First-principles data

Crystal	System	Theory	Remark	d_min(B-C) at the B solute [angstrom]	d_min(B-Si) at the B solute [angstrom]	Bader charge on the B solute atom [e]	Voronoi cell volume of the B solute [Å3]
interstitial B at the coincidence interface of tetragonal MoSi2(110) with two sheets of graphene	most stable site, one solute atom per 0.71 nm², matched at 4:13 surface cells, rotated by 13.9°, graphene strained by 2.1% and 1.8%	r²SCAN+rVV10	an idealized interface, with no sites tried inside the graphene	1.73	1.92	-1.14	10.9